DFT results

When the reaction SiH2Cl2(g) → SiHCl2* + H* (dissociative adsorption; SiHCl2 goes to the C atom and H to the Si atom) at an atom of a step's edge and a top atom bonded to it (bare C and bare Si) on otherwise hydrogen-terminated 4H-SiC(0001) surface with steps one bilayer high (2.62 nm² cell) is calculated with transition-state theory on RPBE//r2SCAN+rVV10 (remark: r2SCAN+rVV10 missed its lab check on barriers), the log10 of the reaction rate per free site in s⁻¹ from the gas at 1 Torr and 1100 °C is -0.5, the log10 of the reaction rate per free site in s⁻¹ from the gas at 1 Torr and 1350 °C is -0.2 and the log10 of the reaction rate per free site in s⁻¹ from the gas at 1 Torr and 1600 °C is 0.1.
When the reaction Ge2H6(g) → GeH3* + GeH3* (dissociative adsorption; GeH3 goes to the Ge atom and GeH3 to the Si atom) at the two atoms of one dimer (bare Si and bare Ge) on H-passivated Si₀.₇₅Ge₀.₂₅(001)-2×1, except at the reaction site, pseudomorphic to Si with −1.0% in-plane strain (2.36 nm² cell) is calculated with transition-state theory on r2SCAN+rVV10 (remark: this method missed its lab check on barriers; one random arrangement of the alloy), the log10 of the reaction rate per free site in s⁻¹ from the gas at 1 Torr and 400 °C is -0.2, the log10 of the reaction rate per free site in s⁻¹ from the gas at 1 Torr and 600 °C is 0.3, the log10 of the reaction rate per free site in s⁻¹ from the gas at 1 Torr and 800 °C is 0.7, the log10 of the reaction rate per free site in s⁻¹ from the gas at 1 Torr and 1000 °C is 0.9, the log k (base 10, s⁻¹) referenced to the adsorbed state, T = 400 °C is 6.9 and the log k (base 10, s⁻¹) referenced to the adsorbed state, T = 600 °C is 8.2.
We ran transition-state theory on rev-vdW-DF2//r2SCAN+rVV10 on the reaction Si2H6(g) → SiH3* + SiH3* (dissociative adsorption) at the two atoms of one dimer (bare Si and bare Si) on otherwise Br-covered Si(001)-2×1 (2.36 nm² cell) (remark: r2SCAN+rVV10 missed its lab check on barriers) and found that its log10 of the reaction rate per free site in s⁻¹ from the gas at 1 Torr and 400 °C is -0.6, its log10 of the reaction rate per free site in s⁻¹ from the gas at 1 Torr and 600 °C is -0.2, its log10 of the reaction rate per free site in s⁻¹ from the gas at 1 Torr and 800 °C is 0.2, its log10 of the reaction rate per free site in s⁻¹ from the gas at 1 Torr and 1000 °C is 0.4, its log k (base 10, s⁻¹) referenced to the adsorbed state, T = 400 °C is 6.8 and its log k (base 10, s⁻¹) referenced to the adsorbed state, T = 600 °C is 8.0.
When the reaction Si3H8(g) → Si2H5* + SiH3* (dissociative adsorption; Si2H5 goes to the Ge atom and SiH3 to the Si atom) at the two atoms of one dimer (bare Si and bare Ge) on otherwise H-terminated Si(001)-(2×1) (2.36 nm² cell) is calculated with transition-state theory on r2SCAN+rVV10 (remark: this method missed its lab check on barriers), the log10 of the reaction rate per free site in s⁻¹ from the gas at 1 Torr and 400 °C is 1.3, the log10 of the reaction rate per free site in s⁻¹ from the gas at 1 Torr and 600 °C is 1.1, the log10 of the reaction rate per free site in s⁻¹ from the gas at 1 Torr and 800 °C is 1.1, the log10 of the reaction rate per free site in s⁻¹ from the gas at 1 Torr and 1000 °C is 1.0, the log k (base 10, s⁻¹) referenced to the adsorbed state, T = 400 °C is 9.4 and the log k (base 10, s⁻¹) referenced to the adsorbed state, T = 600 °C is 10.1.
When the reaction Si2H6(g) + H* → Si2H5* + H2(g) (exchange with a surface group; the molecule's Si atom gives one of its own H atoms to the leaving group, and takes the surface's) at a surface Ge atom on H-passivated Ge(111) (1.25 nm² cell) is calculated with transition-state theory on ωB97M-V//r2SCAN+rVV10 (remark: not checked against measurements), the log10 of the reaction rate per free site in s⁻¹ from the gas at 1 Torr and 300 °C is -13.0, the log10 of the reaction rate per free site in s⁻¹ from the gas at 1 Torr and 400 °C is -10.4, the log10 of the reaction rate per free site in s⁻¹ from the gas at 1 Torr and 500 °C is -8.4, the log k (base 10, s⁻¹) referenced to the adsorbed state, T = 300 °C is -5.3, the log k (base 10, s⁻¹) referenced to the adsorbed state, T = 400 °C is -2.5 and the log k (base 10, s⁻¹) referenced to the adsorbed state, T = 500 °C is -0.4.
We ran transition-state theory on r2SCAN+rVV10 on the reaction O-Ti(OiPr)3* + H2O → O-Ti(OH)(OiPr)2* + iPrOH (co-reactant's ligand exchange; following O-H* + Ti(OiPr)4 → O-Ti(OiPr)3* + iPrOH; the grafted Ti is bonded to one O and one OH of the surface) on amorphous InGaZnO₄ surface with an OH density of 6.9 nm⁻² (1.16 nm² cell) (remark: this method missed its lab check on barriers; one patch of a glass that a learned potential made; the products lie above the transition state) and found that its log10 of the reaction rate per free site in s⁻¹ from the gas at 1 Torr and 200 °C is 2.7, its log10 of the reaction rate per free site in s⁻¹ from the gas at 1 Torr and 300 °C is 2.6, its log10 of the reaction rate per free site in s⁻¹ from the gas at 1 Torr and 400 °C is 2.6, its log k (base 10, s⁻¹) referenced to the adsorbed state, T = 100 °C is 1.2, its log k (base 10, s⁻¹) referenced to the adsorbed state, T = 200 °C is 3.6 and its log k (base 10, s⁻¹) referenced to the adsorbed state, T = 300 °C is 5.2.
When the etch step (*N)3Si(NH2) + H2O(g) → (*N)3Si(OH) + NH3(g) (H2O replacing NH2) on NH₂/NH-terminated a-Si₃N₄ (4.3 NH₂ nm⁻², 4.3 NH nm⁻²) (at the Si that starts bonded to N at 1.73, N at 1.73, N at 1.79 and N at 1.79 Å, whose 1.73 Å bond breaks, 1.16 nm² cell) is calculated with transition-state theory on rev-vdW-DF2//r2SCAN+rVV10 (remark: r2SCAN+rVV10 missed its lab check on barriers; its edge-sharing tetrahedra may be unusually reactive; one patch of a glass that a learned potential made; one site of one small amorphous model; the surface is metastable, as it has a lower form), the log10 of the reaction rate per free site in s⁻¹ from the gas phase at 1 Torr and 250 °C is -3.8, the log10 of the reaction rate per free site in s⁻¹ from the gas phase at 1 Torr and 600 °C is -1.6, the decadic logarithm of the barrier-crossing rate constant in s⁻¹ from the adsorbed state at 25 °C is -7.9, the decadic logarithm of the barrier-crossing rate constant in s⁻¹ from the adsorbed state at 250 °C is 0.7 and the decadic logarithm of the barrier-crossing rate constant in s⁻¹ from the adsorbed state at 600 °C is 5.2.
When the etch step *Zr + *OH + HF(g) → *Zr-F + H2O(g) (HF turning OH into H2O; once the site has reacted with 1 HF) on bare monoclinic ZrO2(001) (1.07 nm² cell) is calculated with transition-state theory on HSE06-D3(BJ)//r2SCAN+rVV10 (remark: not checked against measurements; a barrierless path may exist; a lower path may exist; the products lie above the transition state; the surface is metastable, as it has a lower form), the log10 of the reaction rate per free site (s⁻¹) from the gas at 1 Torr and 250 °C is 3.7, the log10 of the reaction rate per free site (s⁻¹) from the gas at 1 Torr and 600 °C is 3.3, the common logarithm of the elementary-step rate constant in s⁻¹ at 25 °C, referenced to the adsorbed state is 3.0, the common logarithm of the elementary-step rate constant in s⁻¹ at 250 °C, referenced to the adsorbed state is 7.3 and the common logarithm of the elementary-step rate constant in s⁻¹ at 600 °C, referenced to the adsorbed state is 9.5.
When the etch step *AsH + HF(g) → F (on 2 Ga) + *AsH-H (HF splitting its H-F bond) on GaAs(100)-(2×2), ending in As dimers with one H each (1.28 nm² cell) is calculated with transition-state theory on rev-vdW-DF2//r2SCAN+rVV10 (remark: not checked against measurements), the log10 of the reaction rate per free site (s⁻¹) from the gas at 1 Torr and 25 °C is -6.2, the log10 of the reaction rate per free site (s⁻¹) from the gas at 1 Torr and 250 °C is -2.3, the log10 of the reaction rate per free site (s⁻¹) from the gas at 1 Torr and 600 °C is -0.2, the common logarithm of the elementary-step rate constant in s⁻¹ at 25 °C, referenced to the adsorbed state is -1.1 and the common logarithm of the elementary-step rate constant in s⁻¹ at 250 °C, referenced to the adsorbed state is 4.3.
We ran transition-state theory on rev-vdW-DF2//r2SCAN+rVV10 on the etch step (*O)3SiH + HCl(g) → (*O)3SiCl + H2(g) (HCl replacing H) on hydroxylated (101) face of α-cristobalite (SiO₂) bearing 4.9 Q³ silanols per nm² (1.63 nm² cell) (remark: r2SCAN+rVV10 missed its lab check on barriers) and found that its log10 of the reaction rate per free site in s⁻¹ from the gas phase at 1 Torr and 25 °C is -19.2, its log10 of the reaction rate per free site in s⁻¹ from the gas phase at 1 Torr and 250 °C is -9.8, its log10 of the reaction rate per free site in s⁻¹ from the gas phase at 1 Torr and 600 °C is -4.8, its decadic logarithm of the barrier-crossing rate constant in s⁻¹ from the adsorbed state at 25 °C is -16.7, its decadic logarithm of the barrier-crossing rate constant in s⁻¹ from the adsorbed state at 250 °C is -4.3 and its decadic logarithm of the barrier-crossing rate constant in s⁻¹ from the adsorbed state at 600 °C is 2.4.
We ran transition-state theory on RPBE//r2SCAN+rVV10 on the reaction O-H* + B2H6 → O-B2H5* + H2 (first ligand exchange) on hydroxylated α-Al₂O₃(0001) surface (15.3 bridging OH nm⁻²) (1.37 nm² cell) (remark: r2SCAN+rVV10 missed its lab check on barriers; a lower path may exist; other bonds change too) and found that its log10 of the reaction rate per free site in s⁻¹ from the gas at 1 Torr and 100 °C is -25.0, its log10 of the reaction rate per free site in s⁻¹ from the gas at 1 Torr and 200 °C is -19.3, its log10 of the reaction rate per free site in s⁻¹ from the gas at 1 Torr and 300 °C is -15.6 and its log10 of the reaction rate per free site in s⁻¹ from the gas at 1 Torr and 400 °C is -13.0.
We ran transition-state theory on RPBE//r2SCAN+rVV10 on the etch step CF4(g) → CF3 (on 1 Cu) + F (on 3 Cu) (CF4 breaking its C-F bond) on bare Cu(111) surface (0.88 nm² cell) (remark: not checked against measurements) and found that its log10 of the reaction rate per free site (s⁻¹) from the gas at 1 Torr and 25 °C is -32.1, its log10 of the reaction rate per free site (s⁻¹) from the gas at 1 Torr and 250 °C is -16.4 and its log10 of the reaction rate per free site (s⁻¹) from the gas at 1 Torr and 600 °C is -7.9.
When the etch step NF3(g) → 2 F (each on 1 W) + NF (on 1 O) (NF3 breaking its N-F bond) on clean m-WO₃(001) (1.08 nm² cell) is calculated with transition-state theory on rev-vdW-DF2//r2SCAN+rVV10 (remark: not checked against measurements), the log10 of the reaction rate per free site (s⁻¹) from the gas at 1 Torr and 25 °C is -5.0, the log10 of the reaction rate per free site (s⁻¹) from the gas at 1 Torr and 250 °C is -2.4, the log10 of the reaction rate per free site (s⁻¹) from the gas at 1 Torr and 600 °C is -0.7, the common logarithm of the elementary-step rate constant in s⁻¹ at 25 °C, referenced to the adsorbed state is 2.1, the common logarithm of the elementary-step rate constant in s⁻¹ at 250 °C, referenced to the adsorbed state is 6.5 and the common logarithm of the elementary-step rate constant in s⁻¹ at 600 °C, referenced to the adsorbed state is 8.8.
When the etch step CH3Cl(g) → CH3 (on 1 O) + Cl (on 1 Ti) (CH3Cl breaking its C-Cl bond) on (110) face of rutile TiO₂ without adsorbates (1.15 nm² cell) is calculated with transition-state theory on RPBE//r2SCAN+rVV10 (remark: not checked against measurements; sensitive to the slab's thickness), the log10 of the reaction rate per free site (s⁻¹) from the gas at 1 Torr and 25 °C is -34.2, the log10 of the reaction rate per free site (s⁻¹) from the gas at 1 Torr and 250 °C is -18.8 and the log10 of the reaction rate per free site (s⁻¹) from the gas at 1 Torr and 600 °C is -10.4.
We ran transition-state theory on rev-vdW-DF2//r2SCAN+rVV10 on the reaction GeH4(g) → GeH3* + H* (dissociative adsorption) at the two atoms of one dimer (bare Si and bare Si) on clean Si(001)-2×1, with one As atom in the nearest like top site that isn't bonded to the site (2.36 nm² cell) (remark: r2SCAN+rVV10 missed its lab check on barriers) and found that its log10 of the reaction rate per free site in s⁻¹ from the gas at 1 Torr and 400 °C is 2.4, its log10 of the reaction rate per free site in s⁻¹ from the gas at 1 Torr and 600 °C is 2.6, its log10 of the reaction rate per free site in s⁻¹ from the gas at 1 Torr and 800 °C is 2.7, its log10 of the reaction rate per free site in s⁻¹ from the gas at 1 Torr and 1000 °C is 2.8, its log k (base 10, s⁻¹) referenced to the adsorbed state, T = 400 °C is 9.7 and its log k (base 10, s⁻¹) referenced to the adsorbed state, T = 600 °C is 10.2.
When the ligand transfer O* + SO2Cl2 → O-SO2Cl* + Cl*, which hands Cl to a top Sn atom (originally bonded to 5 O) on bare rutile SnO2(110) (1.29 nm² cell) is calculated with transition-state theory on HSE06-D3(BJ)//r2SCAN+rVV10 (remark: not checked against measurements; a higher saddle may lie on the way; sensitive to the slab's thickness; the barrier may be largely the molecule's release from another site), the log10 of the reaction rate per free site (s⁻¹) from the gas at 1 Torr and 250 °C is -1.0, the log10 of the reaction rate per free site (s⁻¹) from the gas at 1 Torr and 350 °C is -0.7, the common logarithm of the elementary-step rate constant in s⁻¹ at 150 °C, referenced to the adsorbed state is -3.6, the common logarithm of the elementary-step rate constant in s⁻¹ at 250 °C, referenced to the adsorbed state is -0.5 and the common logarithm of the elementary-step rate constant in s⁻¹ at 350 °C, referenced to the adsorbed state is 1.7.
We ran transition-state theory on HSE06-D3(BJ)//r2SCAN+rVV10 on the reaction NH3(g) + CH3* → NH2* + CH4(g) (exchange with a surface group; the molecule's H atom bonds to the surface group's C atom, and the rest of the molecule stays on the surface) at a surface Ga atom on otherwise H-passivated GaN(0001) slab in which one Sc replaces the nearest like top-layer atom not bonded to the reactive site (H on three top atoms in four, a neighbouring Ga bears H, 1.05 nm² cell) (remark: not checked against measurements; the barrier may be largely the molecule's release from another site; the surface rearranged as it relaxed) and found that its log10 of the reaction rate per free site in s⁻¹ from the gas at 1 Torr and 700 °C is -0.8, its log10 of the reaction rate per free site in s⁻¹ from the gas at 1 Torr and 900 °C is -0.3, its log10 of the reaction rate per free site in s⁻¹ from the gas at 1 Torr and 1100 °C is 0.1, its log k (base 10, s⁻¹) referenced to the adsorbed state, T = 700 °C is 5.0, its log k (base 10, s⁻¹) referenced to the adsorbed state, T = 900 °C is 6.4 and its log k (base 10, s⁻¹) referenced to the adsorbed state, T = 1100 °C is 7.4.
We ran transition-state theory on r2SCAN+rVV10 on the reaction NH3(g) + H* → NH2* + H2(g) (exchange with a surface group; the molecule's H atom bonds to the surface group's H atom, and the rest of the molecule stays on the surface) at a surface Ga atom on otherwise adsorbate-free GaN(101̄0) surface (1.32 nm² cell) (remark: not checked against measurements) and found that its log10 of the reaction rate per free site in s⁻¹ from the gas at 1 Torr and 700 °C is 2.6, its log10 of the reaction rate per free site in s⁻¹ from the gas at 1 Torr and 900 °C is 2.8, its log10 of the reaction rate per free site in s⁻¹ from the gas at 1 Torr and 1100 °C is 3.0, its log k (base 10, s⁻¹) referenced to the adsorbed state, T = 700 °C is 5.0, its log k (base 10, s⁻¹) referenced to the adsorbed state, T = 900 °C is 6.7 and its log k (base 10, s⁻¹) referenced to the adsorbed state, T = 1100 °C is 7.8.
When the etch step *Hf + *OH + HF(g) → *Hf-F + H2O(g) (HF turning OH into H2O; once the site has reacted with 1 HF) on clean m-HfO₂(001) (1.06 nm² cell) is calculated with transition-state theory on ωB97M-V//r2SCAN+rVV10 (remark: not checked against measurements; a lower path may exist; the products lie above the transition state; the surface is metastable, as it has a lower form), the log10 of the reaction rate per free site (s⁻¹) from the gas at 1 Torr and 250 °C is 3.1, the log10 of the reaction rate per free site (s⁻¹) from the gas at 1 Torr and 600 °C is 2.9, the common logarithm of the elementary-step rate constant in s⁻¹ at 25 °C, referenced to the adsorbed state is 1.3, the common logarithm of the elementary-step rate constant in s⁻¹ at 250 °C, referenced to the adsorbed state is 6.3 and the common logarithm of the elementary-step rate constant in s⁻¹ at 600 °C, referenced to the adsorbed state is 8.9.
We ran transition-state theory on RPBE//r2SCAN+rVV10 on the etch step ClF3(g) → ClF2 (near the surface, with no covalent bond to it) + F (on 1 S), where the ClF2 is held as an anion (ClF3 breaking its Cl-F bond) on monolayer MoS2 (1.40 nm² cell) (remark: not checked against measurements) and found that its log10 of the reaction rate per free site (s⁻¹) from the gas at 1 Torr and 25 °C is -2.5, its log10 of the reaction rate per free site (s⁻¹) from the gas at 1 Torr and 250 °C is -0.5 and its log10 of the reaction rate per free site (s⁻¹) from the gas at 1 Torr and 600 °C is 0.8.
When the etch step CF4(g) → CF2 (on 1 O) + 2 F (each on 1 Ti) (CF4 breaking its C-F bond) on bare (001) face of tetragonal-phase SrTiO₃, terminated by a TiO₂ plane (1.21 nm² cell) is calculated with transition-state theory on HSE06-D3(BJ)//r2SCAN+rVV10 (remark: not checked against measurements), the log10 of the reaction rate per free site (s⁻¹) from the gas at 1 Torr and 25 °C is -34.0, the log10 of the reaction rate per free site (s⁻¹) from the gas at 1 Torr and 250 °C is -18.6, the log10 of the reaction rate per free site (s⁻¹) from the gas at 1 Torr and 600 °C is -10.3, the common logarithm of the elementary-step rate constant in s⁻¹ at 25 °C, referenced to the adsorbed state is -27.3, the common logarithm of the elementary-step rate constant in s⁻¹ at 250 °C, referenced to the adsorbed state is -10.6 and the common logarithm of the elementary-step rate constant in s⁻¹ at 600 °C, referenced to the adsorbed state is -1.6.
When the ligand transfer O* + COF2 → O-COF* + F*, which hands F to a top Mo atom (originally bonded to 6 O) on bare α-MoO3(010) (1.29 nm² cell) is calculated with transition-state theory on RPBE//r2SCAN+rVV10 (remark: not checked against measurements; the slab may be too thin), the log10 of the reaction rate per free site (s⁻¹) from the gas at 1 Torr and 150 °C is -23.8, the log10 of the reaction rate per free site (s⁻¹) from the gas at 1 Torr and 250 °C is -19.1 and the log10 of the reaction rate per free site (s⁻¹) from the gas at 1 Torr and 350 °C is -15.8.
We ran transition-state theory on r2SCAN+rVV10 on the reaction Si2H6(g) → SiH3* + SiH3* (dissociative adsorption; SiH3 goes to the Si atom and SiH3 to the Ga atom) at the two atoms of one dimer (bare Si and bare Ga) on otherwise H-terminated Si(001)-(2×1) (2.36 nm² cell) (remark: this method missed its lab check on barriers) and found that its log10 of the reaction rate per free site in s⁻¹ from the gas at 1 Torr and 400 °C is 1.6, its log10 of the reaction rate per free site in s⁻¹ from the gas at 1 Torr and 600 °C is 1.8, its log10 of the reaction rate per free site in s⁻¹ from the gas at 1 Torr and 800 °C is 2.0, its log10 of the reaction rate per free site in s⁻¹ from the gas at 1 Torr and 1000 °C is 2.1, its log k (base 10, s⁻¹) referenced to the adsorbed state, T = 400 °C is 8.8 and its log k (base 10, s⁻¹) referenced to the adsorbed state, T = 600 °C is 9.6.
We ran transition-state theory on ωB97M-V//r2SCAN+rVV10 on the reaction O-GaMe2* + N2O → O-GaMe(OMe)* + N2 (oxidant's insertion; following O-H* + GaMe3 → O-GaMe2* + CH4; the grafted Ga is bonded to one O and one OH of the surface) on hydroxylated (010) surface of β-Ga₂O₃ with terminal and bridging OH densities of 5.8 and 5.8 nm⁻², respectively (1.37 nm² cell) (remark: not checked against measurements) and found that its log10 of the reaction rate per free site in s⁻¹ from the gas at 1 Torr and 100 °C is -23.7, its log10 of the reaction rate per free site in s⁻¹ from the gas at 1 Torr and 200 °C is -18.0, its log10 of the reaction rate per free site in s⁻¹ from the gas at 1 Torr and 300 °C is -14.3, its log10 of the reaction rate per free site in s⁻¹ from the gas at 1 Torr and 400 °C is -11.6, its log k (base 10, s⁻¹) referenced to the adsorbed state, T = 100 °C is -18.6 and its log k (base 10, s⁻¹) referenced to the adsorbed state, T = 200 °C is -11.9.